DFT results

WMo2Si (space group P42/mmc)
functional: vdW-DF-cx
mean atomic volume: 14.6 A^3/atom

Bi2(SO4)2(S2O3) (space group Cc, no. 9)
functional: DFT-r2SCAN
mean atomic volume: 14.6 A^3/atom

HgCd4ZnTe2Se4 (space group P1)
functional: r2SCAN+rVV10
mean atomic volume: 29.3 A^3/atom

MgGa2GeP4 (space group I-4, no. 82)
functional: DFT-r2SCAN
mean atomic volume: 21.1 A^3/atom